| formula | case | functional | remark | result |
|---|---|---|---|---|
| glassy Y2O3 | reaction Y-O + NH3 → Y-NH2 + H-O of one molecule with one Y-O bond, at one 2.33 Å bond picked for a low product, with the attacked Y bonded to 7 O, and the leaving O to 4 Y at angles of 103°, 132° and 139° to the bond | rev-vdW-DF2 on r2SCAN+rVV10 geometries | the same calculation in r2SCAN+rVV10 missed its lab check on reaction energies; a learned potential made the glass; other bonds change too; the search is unsure in glasses with a metal; includes a lasting rearrangement of the glass | reaction energy (from the free gas and the empty glass, negative if favourable) -0.38 eV |
| reaction Al(CH3CH(CH2)CH3)Cl2* → AlCl2* + CH3CH(CH2)CH3* on Al/Cu-terminated η2-CuAl(001) (axes b < c < a) | - | optB88-vdW//rev-vdW-DF2 | this method puts whole depositions too far uphill | reaction energy (each species adsorbed separately) 0.24 eV |
| elementary step *CH3CCHCCH → *CH2CCHCCH + *H over Sc/Si-terminated ScSi(010) (lattice parameters ordered c < a < b) | - | RPBE//rev-vdW-DF2 | not checked against measurements | reaction energy (each species adsorbed separately) 0.28 eV |
| Co(0001) bearing 1.2 terrace F per nm² | etch step *CoF + *F → CoF2(g) (the Co is an adatom, and takes F from the terrace), 0.84 nm² cell | RPBE//r2SCAN+rVV10 | not checked against measurements; the initial surface has a lower form | reaction energy (to the adsorbed product in its lowest form found) 0.04 eV |
| the reaction MoBr* → Mo* + Br* on Si-terminated Mo3Si(110) precovered with 14.8 Si per nm² | 1.35 nm² cell | r2SCAN+rVV10//rev-vdW-DF2 | this method puts whole depositions too far uphill; the surface itself rearranges; the layer has a lower arrangement that the search missed | reaction energy (each species adsorbed separately) 0.92 eV |
| H-saturated diamond(111) surface with each top C bearing one H | etch step (*C)3CH + Cl(g) → (*C)3C• + HCl(g) (Cl• taking H), 0.88 nm² cell | r2SCAN+rVV10 | not checked against measurements; without the halogen atom's spin-orbit coupling | reaction energy (from the separated reactants to the separated products) -0.21 eV |
| the reaction HCl* → Cl* + H* on Al/Ir-terminated IrAl(110) precovered with 7.8 Cl per nm² | 1.02 nm² cell | optB88-vdW//rev-vdW-DF2 | not checked against measurements; the layer rearranges into a higher form than its reference, and a lower one may exist | reaction energy (each species adsorbed separately) 0.05 eV |
| glassy InGaZnO4 | reaction Ga-O + CH3OH → Ga-OCH3 + H-O of one molecule with one Ga-O bond, at one 1.86 Å bond picked as typical, with the attacked Ga bonded to 5 O, and the leaving O to 2 Ga, 1 In and 1 Zn at angles of 91°, 100° and 158° to the bond | r2SCAN+rVV10 | this method missed its lab check on reaction energies; a learned potential made the glass; other bonds change too; the search is unsure in glasses with a metal; the attacked bond doesn't fully break; includes a lasting rearrangement of the glass | reaction energy (from the free gas and the empty glass, negative if favourable) 1.83 eV |
| *Si3H8 decomposition to *SiH3SiH2 + *SiH3 over the Si-terminated (111) facet of CoSi2 already covered by 5.4 Co adatoms per nm² | 1.12 nm² cell | optB88-vdW//rev-vdW-DF2 | not checked against measurements; a pose with a barely broken bond is lower; an adsorbed state may be short-lived; it may split as it lands | reaction energy (each species adsorbed separately) -2.09 eV |
| SiH3Cl* → SiH2Cl* + H* on NiSi2(111), Si-terminated, 1.7 PF3 nm⁻² precoverage | 1.15 nm² cell | RPBE//rev-vdW-DF2 | not checked against measurements; an adsorbed state may be short-lived | reaction energy (each species adsorbed separately) -0.79 eV |
| the reaction N2H4* → NH2NH* + H* on Ir(111) precovered with 2.9 CH2CHCH2 per nm² | 1.03 nm² cell | optB88-vdW//rev-vdW-DF2 | not checked against measurements; the layer rearranges into a higher form than its reference, and a lower one may exist | reaction energy (each species adsorbed separately) -0.27 eV |
| reaction SiH3Cl* → SiH3* + Cl* on Si-terminated tetragonal WSi2(112) precovered with 4.8 CH3 per nm² | 1.24 nm² cell | RPBE//rev-vdW-DF2 | not checked against measurements | reaction energy (each species adsorbed separately) 1.16 eV |
| AlF3* → AlF2* + F* on the Al-terminated NiAl(100) surface | - | r2SCAN+rVV10//rev-vdW-DF2 | this method puts whole depositions too far uphill | reaction energy (each species adsorbed separately) 0.23 eV |
| reaction Al(CH3CH(CH2)CH3)2(N(CH3)2)* → Al(CH3CH(CH2)CH3)(N(CH3)2)* + CH3CH(CH2)CH3* on Al-terminated D023-ZrAl3(110) | - | RPBE//rev-vdW-DF2 | this method puts whole depositions too far uphill | reaction energy (each species adsorbed separately) -0.57 eV |
| bare monoclinic ZrO2(001) | etch step ClF3(g) → ClF (near the surface, with no covalent bond to it) + 2 F (each on 2 Zr), with the surface's O-Zr and O-O formed (ClF3 breaking its Cl-F bond), 1.07 nm² cell | rev-vdW-DF2//r2SCAN+rVV10 | not checked against measurements; other bonds change too; the surface is metastable, as it has a lower form | reaction energy (from the separated reactants to the product) -3.76 eV |
| the reaction HCOOH* → HCO* + OH* on Ru(0001) precovered with 2.9 CH2CHCH2 per nm² | 1.02 nm² cell | RPBE//rev-vdW-DF2 | not checked against measurements; an adsorbed state may be short-lived | reaction energy (each species adsorbed separately) 0.05 eV |